Computed values

Cu1 Sb3 Ti5 [P63/mcm, #193], crystal structure from r2SCAN / HSE06 + Boltzmann transport with a constant relaxation time (remark: the same calculation in r2SCAN missed its lab check on Hall coefficients for a constant mean free path; so anisotropic that a polycrystal's value can lie far from the mean) / ordinary weak-field Hall coefficient at 295 K (negative if electron-like) (field along a): 6.67 ×10⁻¹⁰ m³/C / ordinary weak-field Hall coefficient at 295 K (negative if electron-like) (field along c): -13.0 ×10⁻¹⁰ m³/C / ordinary weak-field Hall coefficient at 295 K (negative if electron-like) (averaged over directions): 0.117 ×10⁻¹⁰ m³/C
monoclinic ZrO2, Ru incorporated on the Zr sublattice, total magnetic moment 2 μB for q = 0 and 1 μB for q = -1 / hybrid DFT (HSE06) (remark: such energies were too low in their lab check) / vertical emission energy if radiative (electron capture at charge 0): 1.66 eV / vertical photoionization energy (electron release from charge -1): 3.36 eV
clean C54-TiSi2(001), tetrakis(dimethylamido)hafnium adsorbed on a full inhibitor layer of pyridine (bound by pyridine → C5H4N* + H*; 3.8 per nm²), lateral cell area 1.57 nm², under 10 Pa of gas / transition-state theory on r2SCAN+rVV10 (remark: not checked against measurements; the slab has a lower form; with estimated vibrations) / log10 of the equilibrium fractional coverage by the intact molecule, ignoring reactions (250 °C): -8.9
one scandium atom incorporated on the nickel sublattice of NiAl at 0.2 Å below the Al/Ni-terminated (110) face, relaxed Sc position: off-site / BEEF-vdW on rescaled rev-vdW-DF2 geometries (remark: the same calculation in rev-vdW-DF2 missed its lab check on pure metals) / substitution energy (Sc taken from solid Sc, Ni returned to ferromagnetic solid Ni): 0.43 eV / segregation energy (from the like site 4.2 Å deep, negative if this site is favored): -1.44 eV